Computed values

With SOGGA, we obtain for Fe3Ni in Immm a magnetic moment of 2.07 μB/atom.
With hybrid DFT (HSE06), we obtain for GdCdAsO in P4/nmm (-0.8% biaxial strain in the (001) plane) a magnetic moment of 1.75 μB/atom.
Calculations on tetragonal rutile vanadium(IV) oxide (+1.5% uniaxial deformation along [110]) with DFT (LDA) yield a magnetic moment of 0.31 μB/atom.
With PBEsol+U, we obtain for SnMn2F6 in P-31m a magnetic moment of 1.11 μB/atom.
With DFT (r2SCAN), we obtain for Mn3Co4 in I4/mmm a magnetic moment of 2.24 μB/atom.
Calculations on RhCo4Ga5 in P4/mmm (+1% uniaxial deformation along [001]) with BEEF-vdW yield a magnetic moment of 0.07 μB/atom.
With DFT (r2SCAN), we obtain for Pt2Ni9Ge in I4/mmm (56% unlike-species pairs, I4/mmm ordering) a magnetic moment of 0.52 μB/atom.
With DFT-PBEsol, we obtain for MnFe3Ga4 in R3 a magnetic moment of 0.94 μB/atom.
With WC, we obtain for KLuFeCl6 in P312 a magnetic moment of 0.44 μB/atom.
With HSEsol, we obtain for UFeGa5 in I4/mmm a magnetic moment of 0.31 μB/atom.
Calculations on PuAl3 in Pm-3m (+3% biaxial strain in the (001) plane) with WC yield a magnetic moment of 0.00 μB/atom.
Calculations on NiPd4In in Cmmm (under 1.5 GPa) with HISS (remark: doubtful: it relaxed to a cell whose proportions differ from the given one's by over 8%) yield a magnetic moment of 0.17 μB/atom.
Calculations on Ni6IrPt in P4/mmm (on the lattice of Rh6IrPt) with DFT (LDA) yield a magnetic moment of 0.70 μB/atom.
With hybrid DFT (HSE06), we obtain for EuCo4P3 in P4/mmm (with the lattice vectors of EuCu4P3) a magnetic moment of 1.67 μB/atom.
Calculations on LaV2O6 in C2/m (+1.5% (010) biaxial strain) with DFT-PBEsol yield a magnetic moment of 0.11 μB/atom.
With r²SCAN+rVV10, we obtain for CrTl in Fd-3m a magnetic moment of 0.00 μB/atom.